Computed values

compound; symmetry; case; theory; result; lab value
Ca₅Se₄Te; I4/m; -; r2SCAN meta-GGA; "lattice parameter a 9.525 Å; length of lattice vector c 6.043 Å"; -
M'-YTaO4; P2/c; Na substituting for Y, 1 in 4; r2SCAN meta-GGA; "lattice parameter a 5.106 Å; unit cell dimension b 5.494 Å; length of lattice vector c 5.370 Å; mean dopant–neighbour distance over the 8 closest atoms 2.506 Å; change in average atomic volume 1.617 %"; -
Ag₃Sr₅; Fmmm; Ba atom occupying a Sr lattice site (BaSr) (4-fold site), 1 in 20; r2SCAN meta-GGA; "lattice parameter a 11.93 Å; unit cell dimension b 11.98 Å; length of lattice vector c 16.13 Å; mean dopant–neighbour distance over the 4 closest atoms 3.431 Å; change in average atomic volume 0.597 %"; -
InTe; Fm-3m; As atom occupying an In lattice site (AsIn), 1 in 27; r2SCAN meta-GGA; "lattice parameter a 6.228 Å; mean dopant–neighbour distance over the 6 closest atoms 2.998 Å; change in average atomic volume -0.450 %"; -
zinc-blende FeN; F-43m; -; r2SCAN meta-GGA; "lattice parameter a 4.208 Å; nearest-neighbor distance averaged over all atoms 1.822 Å; Fe–neighbour distance averaged over the 4 closest atoms 1.822 Å"; a = 4.33 Å (γ″, zincblende)
Ag3BiSe4; I-42m; Mg substituting for Ag (site 1 of 2), 1 in 12; r2SCAN meta-GGA; "lattice parameter a 6.109 Å; length of lattice vector c 12.19 Å; mean dopant–neighbour distance over the 4 closest atoms 2.600 Å; change in average atomic volume 0.359 %"; -
Sn₃HfS₇Se; R3m; Sb atom occupying a Sn lattice site (SbSn), 1 in 12; r2SCAN meta-GGA; "lattice parameter a 7.458 Å; length of lattice vector c 18.04 Å; mean dopant–neighbour distance over the 6 closest atoms 2.630 Å; change in average atomic volume 0.158 %"; -
Mg2FeGa3; P63/mmc; -; DFT (PBEsol); "lattice parameter a 5.207 Å; length of lattice vector c 8.068 Å; density 5.499 g cm⁻³; nearest-neighbor distance averaged over all atoms 2.618 Å; separation of the closest pair of atoms 2.499 Å"; -
U3Fe2Si7; P2/m; -; DFT (PBEsol); "lattice parameter a 3.950 Å; unit cell dimension b 3.966 Å; length of lattice vector c 12.17 Å"; -
hexagonal SnPt; -; -; DFT (PBEsol); "lattice parameter a 4.122 Å; length of lattice vector c 5.443 Å"; a = 4.1, c = 5.43 Å (NiAs type, composition may deviate from nominal)
Ga₃In₅P₈; P1; -; r2SCAN meta-GGA; "lattice parameter a 4.049 Å; unit cell dimension b 7.005 Å; length of lattice vector c 14.11 Å"; -
MgCd5S4Te2; Cm; Zn substituting for Cd (site 3 of 5), 1 in 15; r2SCAN meta-GGA; "lattice parameter a 15.80 Å; unit cell dimension b 4.296 Å; length of lattice vector c 10.14 Å; mean dopant–neighbour distance over the 4 closest atoms 2.498 Å; change in average atomic volume -1.249 %"; -